First-principles data

1. Ba2Sc2O5 (P4/mmm, No. 123): DFT (PBEsol) (remark: doubtful) harmonic average of the effective mass of holes over crystal directions 1.146 m0
2. Sc4TiCd5 (P4/mmm, No. 123), biaxially strained by +0.5% in the (110) plane: HISS electronic density of states near the Fermi level (within about 0.2 eV) 0.469 states/eV per atom, spin polarisation in the vicinity of the Fermi level -6.04 %, largest local spin magnetic moment μ_spin 1.251 Bohr magnetons
3. LuCu6N8 (Fm-3m, No. 225): HSE06 hybrid DFT formation enthalpy 0.91 eV per atom
4. C4H4GaI3N2 (P-1, No. 2), biaxially strained by -2.4% in the (010) plane: rVV10 energy difference ΔE with respect to the unstrained lattice 2.126 meV per atom, ⟨σ_∥⟩ (tension positive) -0.763 GPa
5. Hg2Zn2S3Se (R3m, No. 160): HSE06 hybrid DFT formation enthalpy -0.54 eV per atom
6. C49 ZrSi2, [100] axis strained uniaxially by +2.25%: TPSS energy difference ΔE with respect to the unstrained lattice 5.009 meV per atom, uniaxial tensile stress (negative in compression) 4.351 GPa
7. Cd2SiGeP3Bi (P1, No. 1): DFT (PBEsol) average electron effective mass 0.06 m0
8. MnPdO4 (C2/m): rev-vdW-DF2 (remark: doubtful) average electron effective mass 2.05 m0
9. Ti3VMo4Pd4 (P-1, No. 2): r2SCAN meta-GGA electronic density of states near the Fermi level (within about 0.4 eV) 0.627 states/eV per atom, E − E(I4mm ordering) -2.223 meV per atom
10. C4H12Si (Pnma, No. 62), pressurized to 6 GPa: r2SCAN+D4 average electron effective mass 0.61 m0
11. As2Ir2O7 (Fd-3m): MACE-MPA-0 (machine-learned potential) (remark: without LO-TO splitting) highest optical phonon frequency at Γ 656 cm⁻¹
12. Mn7Ga2O6 (C2/m, No. 12): PET-OMat-S (machine-learned potential) (remark: without LO-TO splitting) highest optical phonon frequency at Γ 565 cm⁻¹
13. hexagonal Pd2Si, biaxially strained by -2% in the (10-10) plane: DFT (PBEsol) electronic density of states near the Fermi level (within about 0.2 eV) 0.201 states/eV per atom, energy difference ΔE with respect to the unstrained lattice 7.201 meV per atom, ⟨σ_∥⟩ (tension positive) -4.372 GPa
14. Zn7S5SeTe (R3m, No. 160), [0001] axis strained uniaxially by +1.5%: DFT (PBEsol) average volume per atom 21.0 Å³/atom
15. ScHf3C2Se2 (P3m1, No. 156): mBEEF formation enthalpy -1.24 eV per atom
16. HfCr4Al3 (P4/mmm, No. 123): AM05 total magnetic moment per atom 1.23 μ_B/atom
17. Cs2Rh2NiS4 (Cmme, No. 67), biaxially strained by -2.4% in the (001) plane: HSE06 hybrid DFT a 9.720 Å, cell length b 14.85 Å, c 6.209 Å, density 4.882 g/cc, mean nearest-neighbor separation 2.482 Å, minimum first-shell distance around Cs 3.302 Å
18. CoPdTi2 (Pm, No. 6): MACE-MPA-0 (machine-learned potential) (remark: doubtful) shear modulus (VRH average) 33.88 GPa, Young's modulus E in the Hill approximation 94.16 GPa, Poisson's ratio (Hill) 0.390, aggregate compressional wave velocity V_P 5.026 km s⁻¹, polycrystalline shear wave velocity 2.137 km s⁻¹, θ_D from the mean sound velocity 294.2 K
19. β-KrF2 (P42/mnm, No. 136), pressurized to 2 GPa: r2SCAN+rVV10 average electron effective mass 0.92 m0
20. Mg2Cd2ZnTe5 (Imm2, No. 44): PET-OMat-S (machine-learned potential) incompressibility 36 GPa
21. Fe5Pt2 (C2/m, No. 12): DFT (PBEsol) electronic density of states near the Fermi level (within about 0.2 eV) 0.853 states/eV per atom, spin polarisation in the vicinity of the Fermi level -32.65 %, largest local spin magnetic moment μ_spin 2.743 Bohr magnetons
22. ordered Ta0.5Nb0.5B2 (Cmmm, No. 65): r2SCAN+SOC average volume per atom 9.2 Å³/atom
23. C6F4Br2 (P21/c, No. 14), in the C6F4I2 lattice: HSE06+D3(BJ) calculated E_g^dir 4.421 eV
24. RhCuAl3 (I4mm, No. 107): BEEF-vdW average volume per atom 14.2 Å³/atom